Computed values

Formula & Space group & System & Method & Remark & Result \\
\hline
Pd2Au7 & P-31m, No. 162 & In substitutional on Au (next to 6 Au and 6 Pd), sublattice concentration 1/21 & r2SCAN meta-GGA & doubtful & N(E) within ~0.4 eV of EF 0.312 states/eV per atom \\
NbMoN2 & Pmma, No. 51 & neutral N monovacancy (next to 2 Mo and 4 Nb), 32-site supercell & r2SCAN meta-GGA & - & N(E) within ~0.4 eV of EF 0.415 states/eV per atom \\
NaZr2TiF11 & C2/m, No. 12 & S substitutional on F (site 1 of 5), sublattice concentration 1/22 & DFT (PBEsol) & - & N(E) within ~0.4 eV of EF 0.228 states/eV per atom; spin polarisation in the vicinity of the Fermi level 97.19 %; total spin moment per cell 3 μ_B; max. atomic spin moment ms 1.080 μ_B \\
MgLa2Ni4Ge3 & P-4m2, No. 115 & - & BEEF-vdW & - & N(E) within ~0.4 eV of EF 0.731 states/eV per atom \\
Hf4MoWSi4 & P4/m & - & r2SCAN meta-GGA & - & N(E) within ~0.4 eV of EF 0.317 states/eV per atom; VRH shear modulus G 121.6 GPa; Hill-averaged Young's modulus 299.8 GPa; enthalpy of mixing ΔH_mix from the P4/mbm end members Hf2WSi2 and Hf2MoSi2 -0.189 meV/atom; ν (Hill average) 0.233; polycrystalline longitudinal sound velocity 5.608 km s⁻¹ \\
YCu2Al3 & P6/mmm, No. 191 & Hf substitutional on Y, sublattice concentration 1/6 & DFT (PBEsol) & - & N(E) within ~0.4 eV of EF 0.294 states/eV per atom \\
Y2TeSe & P63/mmc & S substituting for Se, 1 in 8 & DFT (PBEsol) & - & N(E) within ~0.4 eV of EF 0.345 states/eV per atom \\
Hf2Nb2CN2 & Imm2 & Ta substituting for Nb (5-fold site), 10% Ta & HSE06 hybrid DFT & - & N(E) within ~0.4 eV of EF 0.309 states/eV per atom \\
Sc10In3Sb3 & P-62m, No. 189 & neutral In monovacancy, 32-site supercell & r2SCAN meta-GGA & - & N(E) within ~0.4 eV of EF 0.819 states/eV per atom \\
Al2PAs & P-6m2, No. 187 & - & HSE06 hybrid DFT & - & N(E) within ~0.4 eV of EF 0.175 states/eV per atom \\
Mg4Ag5AuInHg & P2/m, No. 10 & - & r2SCAN meta-GGA & - & N(E) within ~0.4 eV of EF 0.233 states/eV per atom; enthalpy of mixing ΔH_mix from the P2/m end members Mg4Ag6InHg and Mg4Au6InHg -2.488 meV/atom \\
Ba3ZrTa2O9 & P4/mmm, No. 123 & neutral Ba monovacancy (site 1 of 2), 30-site supercell & r2SCAN-L & - & N(E) within ~0.4 eV of EF 0.177 states/eV per atom \\
TaSnSe2 & P63/mmc, No. 194 & Hf substitutional on Ta, sublattice concentration 1/8 & WC & - & N(E) within ~0.4 eV of EF 0.429 states/eV per atom \\
TaNbMo5P7 & P3m1, No. 156 & Cl substitutional on P (site 2 of 7), sublattice concentration 1/21 & DFT (PBEsol) & - & N(E) within ~0.4 eV of EF 0.448 states/eV per atom \\
Ga3AlN2As2 & Cm, No. 8 & - & HISS & - & N(E) within ~0.4 eV of EF 0.062 states/eV per atom \\
Ta2W2Mo & R-3m, No. 166 & Hf substitutional on W, sublattice concentration 1/14 & r2SCAN+SOC & - & N(E) within ~0.4 eV of EF 0.637 states/eV per atom \\